First-principles data

## Gd3InO [P-4m2, No. 115]
HSE results
heat of formation: -1.42 eV/atom

## ordered Mg0.5Zn0.5Lu [Fm-3m, No. 225]
WC results
heat of formation: -0.12 eV/atom

## Ga2BAlN3P [Pm]
HSE results
heat of formation: -0.66 eV/atom

## PtAg2Cu3 [P-6m2, No. 187]
rSCAN results
remark: doubtful: it includes the strain energy of another functional's geometry
heat of formation: 0.04 eV/atom

## Ga4TeSe2S [Pm, No. 6]
rVV10 results
heat of formation: -0.53 eV/atom

## MgScCu2 [P4/mmm, No. 123]
GGA-PBEsol results
heat of formation: -0.17 eV/atom

## CaNiSiGe2 [I4mm, No. 107]
LDA results
remark: doubtful: it includes the strain energy of another functional's geometry
heat of formation: -0.52 eV/atom

## Ir3Zn [P4/mmm]
r²SCAN results
heat of formation: -0.08 eV/atom

## CuAu2BiSe4 [I-42m]
SevenNet-0 (machine-learned potential) results
heat of formation: -0.15 eV/atom

## Be2Hg2ZnS5 [I-4m2, No. 119]
MACE-MPA-0 (machine-learned potential) results
heat of formation: -0.57 eV/atom

## Co3NiAl4 [Im-3m, No. 229]
HSE results
remark: doubtful
heat of formation: -0.60 eV/atom

## calcium nitride fluoride (Ca2NF) [R-3m, No. 166]
GGA-PBEsol results
heat of formation: -2.11 eV/atom

## Ba2SrSc [P4mm]
r²SCAN results
heat of formation: 0.24 eV/atom

## Nb2Ag [I4/mcm, No. 140]
GGA-PBEsol results
heat of formation: 0.43 eV/atom

## HfTi2Al4 [I4/mmm, No. 139]
PET-OMAD-S (machine-learned potential) results
heat of formation: -0.38 eV/atom

## AuCaBi [F-43m, No. 216]
r²SCAN results
heat of formation: -0.81 eV/atom

## Ta3Mo3Ge2Si [P-62m]
r2SCAN+SOC results
heat of formation: -0.44 eV/atom

## Zr8CN [Fm-3m]
OFR2 results
heat of formation: -0.57 eV/atom

## Cu2IrMg [P4/mmm, No. 123]
GGA-PBEsol results
heat of formation: -0.08 eV/atom

## Ag2Al2SeS3 [C2, No. 5]
r2SCAN+D4 results
remark: doubtful: it includes the strain energy of another functional's geometry
heat of formation: -0.89 eV/atom

## HfSn2O6 [P-31m]
GGA-PBEsol results
heat of formation: -2.25 eV/atom

## ordered Hg0.25Zn0.75S [P3m1, No. 156]
r²SCAN results
heat of formation: -0.78 eV/atom

## Ba2LaRuO6 [R-3, No. 148]
GGA-PBEsol results
remark: not the ground state
heat of formation: -2.46 eV/atom

## AgAu2Cu9 [P-3m1, No. 164]
r2SCAN+SOC results
heat of formation: -0.01 eV/atom